| Formula | Space group | System | Method | Result |
|---|---|---|---|---|
| tetragonal Ge1 S2 Si1 Y4 | I-4m2 | (100) facet, 14.1 Å thin film | DFT (r2SCAN) | surface energy 0.79 J/m2 |
| La2Y6AgAu3 | I4mm | - | MACE-MPA-0 (machine-learned potential) | volume 27.5 Å³/atom |